DFT results

## rhombohedral Ba<sub>2</sub>TlSbO<sub>6</sub> in R-3
r²SCAN results
density: 7.74 g/cm³
energy above competing phases: -46 meV/atom
cohesive energy: 4.69 eV/atom

## tetragonal PtFe<sub>7</sub>N in I-4m2, double counting: fixed, kelvin: 600
PBEsol+DMFT at 600 K with a fixed double counting, paramagnetic results
paramagnet's gap by DMFT: 0.0 eV
paramagnet's largest lasting local moment along one axis by DMFT: 2.7 μB
largest instantaneous local moment along one axis by DMFT: 2.85 μB

## trigonal In<sub>2</sub>CdRbP<sub>3</sub> in P3m1
HSE06 results
theoretical least direct gap: 1.09 eV

## orthorhombic Hg<sub>6</sub>B<sub>8</sub>O<sub>15</sub> in Cmcm
r2SCAN+rVV10 results
theoretical least direct gap: 2.98 eV

## orthorhombic CuAgBaTe<sub>2</sub> in Pnma
r2SCAN+rVV10 results
net moment: 0.00 μB per atom

## trigonal Tl<sub>4</sub>SiO<sub>4</sub> in P-3
r²SCAN results
density: 8.05 g/cm³
energy above competing phases: 68 meV/atom
cohesive energy: 4.18 eV/atom

## orthorhombic Co<sub>3</sub>F<sub>8</sub> in Cmmm
G₀W₀@HSE06 results
least direct gap within one spin by G0W0 from HSE06: 5.02 eV
splitting of the conduction edge between the spins by G0W0 from HSE06: 3.36 eV
band gap by G0W0 from HSE06: 3.70 eV
splitting of the valence edge between the spins by G0W0 from HSE06: 1.23 eV

## hexagonal GaAuHf in P-6m2
PBE results
shear modulus: 50 GPa
Young's modulus: 133 GPa

## orthorhombic Sn<sub>3</sub>Mg<sub>5</sub>Li in Imm2
PBE results
density: 3.43 g/cm³
energy above competing phases: 23 meV/atom
cohesive energy: 2.27 eV/atom
states at Fermi level: 0.33 per eV per atom

## monoclinic Ni<sub>4</sub>Co<sub>5</sub>V<sub>3</sub> in C2/m
r²SCAN results
theoretical band gap: 0.00 eV

## orthorhombic AuLi<sub>2</sub>P in Cmcm
HSEsol results
density: 6.17 g/cm³
energy above competing phases: 23 meV/atom

## orthorhombic Ni<sub>2</sub>GdCe in Amm2
r²SCAN results
largest atomic moment: 7.13 μB
magnetisation: 1.15 T
size of the spin polarisation at Fermi level: 16 %
lead of parallel spins over the best other order: 1 meV per magnetic atom

## trigonal Pd<sub>3</sub>P<sub>2</sub>S<sub>8</sub> in P-3m1
r²SCAN results
energy of formation: -0.40 eV per atom

## rhombohedral Fe<sub>2</sub>Mn<sub>3</sub>F<sub>12</sub> in R-3
r2SCAN+U results
energy of formation: -2.76 eV per atom

## orthorhombic LuB<sub>2</sub>C in Pbam
PBE results
net moment: 0.00 μB per atom

## trigonal Cu<sub>2</sub>B<sub>2</sub>S<sub>3</sub> in P31m
PBE results
energy of formation: -0.18 eV per atom

## cubic CrCoLa<sub>2</sub>O<sub>6</sub> in Fm-3m
r²SCAN results
theoretical band gap: 1.03 eV

## tetragonal Ni<sub>4</sub>YCaSi<sub>4</sub> in P4/mmm
r²SCAN results
bulk modulus: 129 GPa

## orthorhombic Mo<sub>2</sub>O<sub>5</sub> in Cmmm
PBEsol results
energy of formation: -1.99 eV per atom

## tetragonal PdTl<sub>2</sub>Cl<sub>4</sub> in P4/mmm, start: r²SCAN
GW (G₀W₀@r2SCAN) results
theoretical band gap: 2.80 eV

## K2OsTaO6 in R-3m
r2SCAN+rVV10 results
net moment: 0.00 μB per atom

## orthorhombic TaSrO<sub>2</sub>N in P2<sub>1</sub>2<sub>1</sub>2<sub>1</sub>
r2SCANh results
net moment: 0.00 μB per atom

## rhombohedral Rh<sub>2</sub>La<sub>3</sub>Te<sub>2</sub> in R-3m
PBE results
net moment: 0.00 μB per atom

## monoclinic VCr<sub>2</sub>Li<sub>3</sub>O<sub>6</sub> in C2/m
r2SCAN+U results
energy of formation: -2.43 eV per atom